{"formula": "AuLa₆N", "sg": "R3̄, rhombohedral", "xc": "r2SCAN", "Au-site V_zz [×10²¹ V/m²]": 11.2, "EFG asymmetry parameter η at the Au site": 0.00}
{"formula": "SiO₂ (111) (α-cristobalite type)/Sn (100) interface", "xc": "r2SCAN+rVV10 with HSE06 band edges", "n-type Schottky barrier height [eV]": 2.38}
{"formula": "AgBa₆Cu", "sg": "P3̄1c, trigonal", "xc": "r2SCAN", "worst-axis ρ_0λ [×10⁻¹⁶ Ω m²]": 91.9, "current spin polarization [%]": 20}
{"formula": "Be₁₂Cr", "sg": "I4/mmm, tetragonal", "xc": "r2SCAN+SOC", "magnetocrystalline anisotropy constant [MJ/m³]": 0.079, "magneto-crystalline anisotropy energy E_MCA [meV per magnetic atom]": 0.053, "anisotropy field [T]": 0.93, "hardness parameter κ": 1.48, "theoretical maximum energy product [kJ/m³]": 9}
{"formula": "Ba₂O₆SnTi", "sg": "Fm3̄m, cubic", "case": "niobium substituting for titanium, growth conditions giving the lowest defect formation energy", "xc": "r2SCAN with HSE06 band edges", "remark": "further charges may be stable", "midgap formation energy [eV]": -0.75}
{"formula": "Al₂Cu₅Pd", "sg": "Pbam, orthorhombic", "xc": "r2SCAN", "lowest-energy plasmon [eV]": 16.65, "hyperbolic bandwidth [eV]": 0.00}
{"formula": "Se₅Zr", "sg": "Cmcm, orthorhombic", "case": "electron transport", "xc": "r2SCAN+SOC", "remark": "The undoped crystal's own electrons and holes change the coefficient by 10 μV/K or more up to 10¹⁸ per cm³ at 300 K, up to 10¹⁹ at 600 K and up to 10²⁰ at 900 K, and the second set's often at heavier doping and lower temperature too. Those values hang on the gap, and on giving electrons and holes the same relaxation time. r2SCAN usually makes a gap too narrow. HSE06 gives these bands a gap of 0.19 eV", "600 K Seebeck coefficient when doped to 1e+21 carriers per cubic centimeter [uV/K]": -41}
{"formula": "F₁₂Mo₃Rb₂Tl", "sg": "C2/m, monoclinic", "xc": "r2SCAN+U", "net magnetization [Bohr magnetons per atom]": 0.2}
{"formula": "V14CrIr", "sg": "Cmmm", "xc": "r2SCAN", "Ir-site V_zz [×10²¹ V/m²]": 3.13, "EFG asymmetry parameter η at the Ir site": 0.89}
{"formula": "Co₃Fe₂Pt", "sg": "P1̄, triclinic", "xc": "r2SCAN", "Pt-site V_zz [×10²¹ V/m²]": 2.06, "EFG asymmetry parameter η at the Pt site": 0.75}
{"formula": "MnPdZr₂", "sg": "P4/mmm, tetragonal", "xc": "r2SCAN", "energy width of the spin-wave spectrum [meV]": 356, "spin wave stiffness parameter D_sw [meV Å²]": 1440, "micromagnetic exchange constant [pJ/m]": 14}
{"formula": "Re3Mo on amorphous SiO2", "xc": "r2SCAN", "remark": "a learned potential made the glass", "unrelaxed W_ad [J/m²]": 1.652}
{"formula": "Ba₂CrHfO₆", "sg": "I4/mmm, tetragonal", "xc": "r2SCAN+SOC", "orbital contribution to the Cr magnetic moment with spins oriented along the c axis [μ_B]": -0.004}
{"formula": "Ga7AlAs8", "sg": "F-43m", "case": "Mn on Ga's site, site 4a at 0 0 0, in the growth that favours it most", "xc": "r2SCAN with HSE06 band edges", "remark": "further charges may be stable", "defect formation energy ΔH_D,q (q = 0, E_F = E_V) [eV]": 1.06, "defect formation energy ΔH_D,q (q = -1, E_F = E_V) [eV]": 1.35}
{"formula": "AuMg₂Pd₃", "sg": "Cmmm, orthorhombic", "xc": "r2SCAN", "Au-site V_zz [×10²¹ V/m²]": 9.98, "EFG asymmetry parameter η at the Au site": 0.48}
{"formula": "AlCr₂", "sg": "I4/mmm, tetragonal", "xc": "r2SCAN+SOC", "magnetocrystalline anisotropy constant [MJ/m³]": 0.11, "magneto-crystalline anisotropy energy E_MCA [meV per magnetic atom]": 0.013}
{"formula": "LaYAu", "sg": "P4/nmm", "xc": "r2SCAN", "La-site V_zz [×10²¹ V/m²]": -0.23, "La quadrupolar coupling constant C_Q (absolute value) [MHz]": 1.16, "highest nuclear quadrupole resonance frequency of lanthanum [MHz]": 0.248}
{"formula": "MgGaVO4", "sg": "P4122", "xc": "r2SCAN+SOC", "magnetocrystalline anisotropy constant [MJ/m³]": -0.24, "magneto-crystalline anisotropy energy E_MCA [meV per magnetic atom]": -0.11}
{"formula": "Ir₂Ni₂Rh₃", "sg": "P1̄, triclinic", "case": "iridium-193 Mössbauer spectra", "xc": "r2SCAN", "quadrupolar splitting for Ir [mm/s]": 0.48, "Ir-site V_zz [×10²¹ V/m²]": 3.08, "EFG asymmetry parameter η at the Ir site": 0.17}
{"formula": "Au₂NiSn₄", "sg": "R3̄m, rhombohedral", "case": "gold-197 Mössbauer spectra", "xc": "r2SCAN", "quadrupolar splitting for Au [mm/s]": -0.86, "Au-site V_zz [×10²¹ V/m²]": -8.07, "EFG asymmetry parameter η at the Au site": 0.03}
{"formula": "Cu3TaTe3Se", "sg": "R3m", "xc": "GW (G0W0 from r2SCAN)", "theoretical min. direct gap [eV]": 2.46, "theoretical band gap including spin-orbit coupling [eV]": 1.83, "theoretical lowest direct bandgap including spin-orbit interaction [eV]": 2.39}
{"formula": "As₂Bi₄S₃", "sg": "P3̄m1, trigonal", "case": "p-type conduction", "xc": "HSE06+SOC", "600 K Seebeck coefficient when doped to 1e+21 carriers per cubic centimeter [uV/K]": 95}
{"formula": "Nb₂O₁₄S₃", "sg": "Pna2₁, orthorhombic", "case": "carbon substituting for oxygen, Wyckoff position 4a at (0.21, 0.47, 0.04), chemical potentials most favourable to the defect", "xc": "r2SCAN with HSE06 band edges", "defect formation energy ΔH_D,q (q = +2, E_F = E_V) [eV]": 0.09}
{"formula": "Ga₂S₂Te", "sg": "I4₁md, tetragonal", "case": "electron transport", "xc": "HSE06+SOC", "peak thermoelectric power factor per relaxation time at 300 K [×10¹⁰ W/(m K² s)]": 14, "peak thermoelectric power factor per relaxation time at 600 K [×10¹⁰ W/(m K² s)]": 38, "peak thermoelectric power factor per relaxation time at 900 K [×10¹⁰ W/(m K² s)]": 55}
{"formula": "Fe₆MnP₄", "sg": "P6̄m2, hexagonal", "xc": "r2SCAN+SOC", "orbital contribution to the Mn magnetic moment with spins oriented along the c axis [μ_B]": 0.010, "Mn orbital magnetic moment (spin quantization axis along a) [μ_B]": 0.015}
{"formula": "V6AuGa", "sg": "Pm-3", "case": "197Au Mössbauer spectrum", "xc": "r2SCAN", "quadrupolar splitting for Au [mm/s]": 0.42, "Au-site V_zz [×10²¹ V/m²]": 3.93, "EFG asymmetry parameter η at the Au site": 0.00}
{"formula": "AuNTi₂ MAX phase", "xc": "r2SCAN", "Au-site V_zz [×10²¹ V/m²]": -37.0, "EFG asymmetry parameter η at the Au site": 0.00}
{"formula": "AuGe₄La₂Pd₃", "sg": "P4̄m2, tetragonal", "xc": "r2SCAN", "Au quadrupolar coupling constant C_Q (absolute value) [MHz]": 63.8, "highest nuclear quadrupole resonance frequency of gold [MHz]": 31.9}
{"formula": "Ga₇Ir₃", "sg": "Im3̄m, cubic", "xc": "r2SCAN", "Ir-site V_zz [×10²¹ V/m²]": -19.0, "EFG asymmetry parameter η at the Ir site": 0.00, "Ir quadrupolar coupling constant C_Q (absolute value) [MHz]": 374, "highest nuclear quadrupole resonance frequency of iridium [MHz]": 187}
{"formula": "AgCu₃In₄Te₈", "sg": "P1, triclinic", "case": "p-type conduction", "xc": "r2SCAN+SOC", "remark": "The undoped crystal's own electrons and holes change the coefficient by 10 μV/K or more up to 10¹⁸ per cm³ at 600 K and up to 10¹⁹ at 900 K, and the second set's often at heavier doping and lower temperature too. Those values, of which some even have their sign reversed, hang on the gap, and on giving electrons and holes the same relaxation time. r2SCAN usually makes a gap too narrow. HSE06 gives these bands a gap of 0.75 eV", "peak thermoelectric power factor per relaxation time at 900 K [×10¹⁰ W/(m K² s)]": 27}
{"formula": "Te₂Y", "sg": "P4/nmm, tetragonal", "case": "p-type conduction", "xc": "r2SCAN+SOC", "remark": "The undoped crystal's own electrons and holes change the coefficient by 10 μV/K or more up to 10²⁰ per cm³ at 300 K, up to 10²¹ at 600 K and up to 10²¹ at 900 K, and the second set's often at heavier doping and lower temperature too. Those values hang on the overlap, and on giving electrons and holes the same relaxation time. r2SCAN can close a real gap", "300 K Seebeck coefficient when doped to 1e+20 carriers per cubic centimeter [uV/K]": 1}
{"formula": "AgCl₄CsHg", "sg": "P2₁/m, monoclinic", "xc": "r2SCAN+rVV10", "EFG asymmetry parameter η at the Ag site": 0.23}